Computed values

| Crystal | Space group | Case | Theory | Remark | Result |
|---|---|---|---|---|---|
| SrNi2Si | R-3m | - | GGA-PBEsol | - | lowest optical phonon at the zone centre (negative if imaginary) 80.11 cm⁻¹; resistivity from phonons at 300 K (in the basal plane) 7.618 μΩ cm; resistivity from phonons at 300 K (along c) 93.38 μΩ cm; electron-phonon coupling constant λ 0.319; electrons' mean free path at 300 K 9.580 nm |
| RuIrCu | P4/nmm | - | PET-OMat-S (machine-learned potential) | - | bulk modulus 230 GPa |
| In3Ga2N5 | R3m | - | HSE06 | - | electron effective mass 0.10 electron masses |
| LaAg2Al3 | P6/mmm | - | LDA | - | density of states within about 0.2 eV of the Fermi level 0.293 states/eV per atom |
| Si4C3Ge | Pmm2 | biaxial ε_∥ = +2%, (001) plane | r²SCAN | - | strain normal to the (001) plane -1.539 % |
| Au2In2BiSb | P-4m2 | biaxially strained by +3% in the (001) plane, cell otherwise fixed | PET-OMat-S (machine-learned potential) | - | energy relative to the unstrained cell 18.12 meV/atom; mean in-plane stress, positive in tension 3.340 GPa |
| WIrO4 | Cmmm | - | GGA-PBEsol | - | volume 10.9 Å³ per atom |
| Cs2MgBr4 | I4/mmm | - | vdW-DF-C09 | - | electron effective mass 0.37 electron masses |
| LiLaNBr | R3m | - | GGA-PBEsol | - | lattice constant a 3.843 Å; lattice constant c 19.60 Å; density 4.764 g/cm³; mean distance to the nearest neighbour 2.178 Å |
| Hg4LaCd | P4/mmm | at the lattice parameters of Mg4LaCd | HSE06 | - | calculated band gap 0.00 eV |
| rutile HfO2 | - | biaxial ε_∥ = +1%, (001) plane | TM | - | energy relative to the unstrained cell 2.672 meV/atom; mean in-plane stress, positive in tension 3.687 GPa |
| GaAl6BN8 | P-4m2 | - | r²SCAN | without LO-TO splitting | highest zone-center phonon 843 cm⁻¹ |
| Zn2CdS2Se | P3m1 | - | PET-MAD-S 1.6 (machine-learned potential) | - | formation energy -0.65 eV per atom |
| Rb2NiO2 | I4/mmm | - | BEEF-vdW | - | magnetic moment 0.40 μB per atom |
| YZn2Al2 | Fmmm | - | r2SCAN+rVV10 | - | density of states within about 0.4 eV of the Fermi level 0.256 states/eV per atom |
| CsIBr6 | R-3m | - | r2SCAN+D3(BJ)-ATM | - | volume 36.8 Å³ per atom |
| AgTl2TaO4 | Cm | - | HSE06 | without LO-TO splitting | highest zone-center phonon 843 cm⁻¹ |
| L10 NiFe | P4/mmm | biaxial ε_∥ = +0.5%, (110) plane | HSE06 | doubtful: it relaxed to a cell whose proportions differ from the given one's by over 8% | lowest optical phonon at the zone centre (negative if imaginary) 213.5 cm⁻¹ |
| LaAuGa6 | P4/mmm | pressure: 20 GPa | PET-OMAD-S (machine-learned potential) | without LO-TO splitting | highest zone-center phonon 332 cm⁻¹ |
| Ag2TiCl6 | R-3 | at the lattice parameters of Ag2ZrCl6 | GGA-PBEsol | without LO-TO splitting | highest zone-center phonon 311 cm⁻¹ |
| ScCoFeGe2 | I-4m2 | -0.75% biaxial strain in the (001) plane | r²SCAN | - | volume 14.5 Å³ per atom |
| RbAuC2 | P4_2/mmc | - | WC | - | volume 26.4 Å³ per atom |
| MgZnHgO3 | P2/m | +2% uniaxial strain along [001] | r²SCAN | - | static dielectric constant 13.9 |
| K2NiF4-type Ca2SiO4 | I4/mmm | +1.5% shear strain between [001] and [100] | r²SCAN | - | lowest optical phonon at the zone centre (negative if imaginary) 201.9 cm⁻¹ |
| Ti2IrN | R-3m | - | RPA@r2SCAN | - | formation energy -1.20 eV per atom |
| SnSi3Ge6 | Cm | - | r2SCAN-L | doubtful: it includes the strain energy of another functional's geometry | formation energy 0.05 eV per atom |
| CdZn4S3Te2 | R3m | - | GW (G0W0 from r2SCAN) | - | calculated smallest direct gap 1.481 eV |
| HfZrGe | P4/nmm | - | r²SCAN | - | volume 19.9 Å³ per atom |
| InSiS3 | P-31m | biaxially strained by +1% in the (0001) plane, cell otherwise fixed | rVV10 | - | energy relative to the unstrained cell 1.939 meV/atom; mean in-plane stress, positive in tension 1.418 GPa |
| ZnAlBS4 | I-4 | - | GGA-PBEsol | - | static dielectric constant 8.3 |
| Sc2B3C | Imm2 | - | RPA@r2SCAN | - | formation energy -0.79 eV per atom |
| W2Co3Al | Cmmm | biaxial ε_∥ = -2.4%, (001) plane | GGA-PBEsol | - | volume 12.0 Å³ per atom |